Simulation summary

compound  space group  system  functional  remark  result
NiAs-type PtSn  P63/mmc  Ge_Sn, with 12.5% germanium  v2-sregTM  -  DOS near EF (about ±0.4 eV) 0.383 states/eV per atom
B4CO4  I-4  -  DFT (LDA)  -  one-third of the trace of the high-frequency dielectric tensor 3.780; n_avg (long-wavelength limit, mean over directions) 1.944; optical birefringence (extraordinary minus ordinary) 0.011
RuCo2Ni  R3m  (11-20) surface, 3.8 Å film  DFT-r2SCAN  doubtful  workfunction 4.15 eV
YRu2Ga2B  P4/mmm  Ir_Ru, 1 in every 8 substituted  DFT-r2SCAN  -  substitution energy -0.31 eV
LaNbPO  P4/nmm  S substituting for O, 1 in 8  WC  -  DOS near EF (about ±0.4 eV) 0.387 states/eV per atom
Y3VO6  R-3  Cl_O (site 2 of 2), 1 in every 24 substituted  DFT-r2SCAN  -  calculated maximum bandgap in the neighbourhood of the Fermi energy 1.120 eV
MgCd2ZnTe4  P1  Ag substituting for Mg, 1 in 4  DFT-PBEsol  -  substitution energy 2.11 eV
Sc2Rh4ZnSn  R-3m  (10-10) slab, 3.8 Å thick film  DFT-HSE06  doubtful: it includes the strain energy of another functional's geometry  surface energy per unit area 1.91 J/m^2